r2SCAN+rVV10 run on orthorhombic Ta3Te2 (Cmme, orthorhombic) finished: density ρ = 8.86 g/cm^3, decomposition energy (negative if stable) = 93 meV/atom, E_coh per atom = 6.21 eV atom⁻¹, D(EF) = 0.22 per eV per atom
r2SCAN+rVV10 run on monoclinic Ca2La4Ge2I7 (C2/m, monoclinic) finished: density ρ = 4.90 g/cm^3, E_coh per atom = 4.21 eV atom⁻¹, D(EF) = 0.335 per eV per atom
r²SCAN run on CsRb2(BH4)3 (Imm2) finished: density ρ = 1.87 g/cm^3, decomposition energy (negative if stable) = 17 meV/atom, E_coh per atom = 3.15 eV atom⁻¹
HSE06 run on MoTc3Al2B4 (Amm2) finished: density ρ = 7.72 g/cm^3
r2SCAN+rVV10 run on Na3(BF4)F2 (I-4) finished: density ρ = 2.69 g/cm^3, decomposition energy (negative if stable) = 69 meV/atom, E_coh per atom = 4.55 eV atom⁻¹
r²SCAN run on tetragonal ThReBN (P4/nmm, tetragonal) finished: density ρ = 13.14 g/cm^3, decomposition energy (negative if stable) = 62 meV/atom, E_coh per atom = 7.05 eV atom⁻¹, D(EF) = 0.36 per eV per atom
r²SCAN run on monoclinic sodium tetrahydroxidozincate (Na2Zn(OH)4) (P21/c, monoclinic) finished: density ρ = 2.85 g/cm^3, decomposition energy (negative if stable) = -7 meV/atom, E_coh per atom = 3.61 eV atom⁻¹
r2SCAN+rVV10 run on rhombohedral Na3AuTe2 (R-3c, rhombohedral) finished: density ρ = 4.74 g/cm^3, decomposition energy (negative if stable) = -10 meV/atom, E_coh per atom = 2.89 eV atom⁻¹